Simulation summary

Within HSE06 (relaxed in HSE06), V_O in amorphous In-Ga-O (In:Ga = 2:1 at. ratio) (remark: a learned potential made the glass; probably too shallow; leaves out levels buried in the valence band; some of its traps are shallow in r2SCAN, and may ionise in a larger cell) is found to have a standard deviation across sites of the occupied Kohn–Sham defect state energy, in the 0 charge state of 0.32 eV.

the reaction [Ag(H2O)5]⁺ + C6H5N3 ⇌ [Ag(C6H5N3)(H2O)3]⁺ + 2 H2O in water (ligand, in any protonation state: benzotriazole) was studied in PBE0-D3(BJ)/SMD//B3LYP-D4 with no outer waters (remark: the same calculation in ωB97M-V/SMD missed its lab check; the method's mean absolute error on like measurements is 8.8 log units; a structure keeps a stray imaginary mode), where its log10 of the complex formation constant at 25 °C equals 0.6.

An O atom (neighbours Ga at 1.89 Å (which has 4 O), In at 2.03 Å (4 O), Zn at 2.09 Å (4 O); 2.01 Å from the defect) at an O vacancy (charge 0; the missing O was bonded to 1 In, 2 Ga and 1 Zn; nearest metals Zn at 1.7 Å, Ga at 1.8 Å, Ga at 1.9 Å, In at 2.5 Å and Zn at 3.7 Å) in a-InGaZnO4 at a low density of 5.24 g/cm³ was studied in LAK with a full core hole on r2SCAN geometries (remark: such values missed their lab check; a learned potential made the glass), where its O K-edge XAS onset shift vs. the same atom in the defect-free structure equals 0.15 eV and its O K-edge XANES centroid shift (same atom, with defect minus without) equals -0.18 eV.

Within DD-RSH-CAM, Re on the Si site in zinc-blende Ge0.5Si0.5 [F-43m] is found to have a zero-phonon transition energy for electron capture by the q = 0 defect of 0.63 eV.

Within transition-state theory on rev-vdW-DF2//r2SCAN+rVV10, bis(2,4-dimethylpentadienyl)ruthenium adsorbed on a full inhibitor layer of aniline (bound by aniline → C6H6N* + ½ H2; 1.9 per nm²) on bare Ru(0001) (1.57 nm² cell) (remark: not checked against measurements; with estimated vibrations) is found to have a kB T² d ln k_des/dT for molecular desorption at 250 °C of 0.80 eV, a lg(k_des/s⁻¹), molecular desorption, T = 150 °C of 9.4, a lg(k_des/s⁻¹), molecular desorption, T = 250 °C of 11.3 and a lg(k_des/s⁻¹), molecular desorption, T = 350 °C of 12.5.

Within r2SCAN, C on O's site next to C on O's site in monoclinic HfO2 [P21/c] (charge -1, at a 4-fold site of O and a 3-fold site of O, C1 symmetry, atom: the other of the defect's two C, with 1 C and 3 Hf as neighbours) is found to have an Einstein frequency along the stiffest axis (all other atoms fixed) of 849 1/cm, an Einstein-oscillator wavenumber ν̃_E for one atom vibrating along its second-stiffest axis in an otherwise rigid lattice of 749 1/cm and an Einstein wavenumber along the softest principal axis (all other atoms fixed) of 384 1/cm.

Within PBEsol, Lu5Si3 [P6_3/mcm] (cell and coordinates from the r²SCAN meta-GGA) is found to have a mean Fermi velocity vF of 3.14 ×10⁵ m/s.

The reaction Hf* + F* + Hacnac(g) → Hf(acnac)* + HF(g) (acnac = 4-iminopent-2-en-2-olate) at a top Hf atom (originally bonded to 6 F) on HfF4(100) surface (1.52 nm² supercell) was studied in r2SCAN+rVV10 (remark: not checked against measurements), where its energy change on ligand uptake equals -1.18 eV.

An O atom (bonded to 4 Zn at 1.88 to 2.28 Å) in amorphous In-Zn-O with In:Zn = 1:2 (pristine structure from quench run 1) was studied in r2SCAN (remark: such values missed their lab check; a learned potential made the glass), where its ¹⁷O quadrupolar coupling constant C_Q equals 2.58 MHz and its asymmetry ηQ of the quadrupole coupling tensor equals 0.66.

Within PBE0-D3(BJ), the gas-phase reaction InMe2(OH) → InMe(OH) + Me (remark: not checked against measurements) is found to have a DH_298 (bond dissociation enthalpy) of 248.8 kJ/mol and an entropy of reaction at 298 K and 1 bar of 151 J/(mol K).

Within HSE06, polar orthorhombic Hf0.5Zr0.5O2 whose cation sites are 12.5% Y and 6.25% Ge, with 3.12% of the O sites vacant to compensate (fully relaxed, single Hf13Zr13Y4Ge2O62 SQS) (remark: not checked against measurements) is found to have a one third of the trace of the optical dielectric tensor of 4.35.

Within HSE06 (partly with r2SCAN force constants) + T-matrix and Boltzmann transport, Al on In's site in zinc-blende InAs [F-43m] (neutral, 1e20 defects/cm³) (remark: the same calculation in r2SCAN missed its lab check) is found to have a κL reduction at room temperature of 23 % and an increase in inverse thermal conductivity at room temperature of 11 m K/kW.

An Al atom (in C4H10AlO; bonded to O and C, and to 2 Rh of the surface) of reacted AlMe2(OiPr) (split into C4H10AlO (on Rh) and CH3 (on Rh)) on adsorbate-free Rh(111) (adsorbed at a surface density of 1.01 × 10¹⁴ per cm²) was studied in PBEsol ΔSCF on r2SCAN+rVV10 geometries (remark: not checked against measurements; other products may be lower), where its core-level Al 2p3/2 binding-energy shift (relative to Al bonded to O and 2 C in gaseous AlMe2(OiPr), after adding the adsorbate-free surface's work function) equals -1.72 eV.

SiMe3(OH) adsorbed on Si(111), with one H on each top Si atom (coverage 0.87 per nm², intact) was studied in r2SCAN+rVV10, where its net charge of the adsorbed species by Bader partitioning equals -0.02 e and its VL shift upon adsorption equals 0.15 eV.

an isolated N⁰–Pb⁰ atom pair (lowest-energy electronic state found) was studied in scalar-relativistic r2SCAN, where its relative energy E_rel of the second-lowest vs. the lowest electronic configuration found at 0.9 Å equals 0.20 eV, its relative energy E_rel of the second-lowest vs. the lowest electronic configuration found at 1 Å equals 0.45 eV, its relative energy E_rel of the second-lowest vs. the lowest electronic configuration found at 1.8 Å equals 0.48 eV and its relative energy E_rel of the second-lowest vs. the lowest electronic configuration found at 2 Å equals 0.08 eV.

Within RPBE ΔSCF on r2SCAN+rVV10 geometries, a Si atom (bonded to H and 3 Cl) of intact adsorbed SiHCl3 on bare W(110) (coverage 0.88 per nm²) (remark: not checked against measurements; at best metastable, as a reacted form is lower) is found to have a Si 2p3/2 core-level shift relative to Si bonded to H and 3 Cl in gas-phase SiHCl3, with the work function of the adsorbate-free surface added of -1.85 eV.